First-principles data

1. an O vacancy with added NH near the interface of amorphous SiO2 on amorphous InGaZnO4, 3.3 Å into the amorphous InGaZnO4 from interface 1: DFT-r2SCAN (remark: one site in one model; the glass itself may hold the carrier; the passivant doesn't stay bonded at the defect; includes a wider rearrangement of the stack; an unsure charge correction; its depth differs with its charge; the same calculation in HSE06 missed its lab check) transition level above valence band of amorphous InGaZnO4 (+6/+4) 0.27 eV, transition level above valence band of amorphous InGaZnO4 (+4/+2) 0.71 eV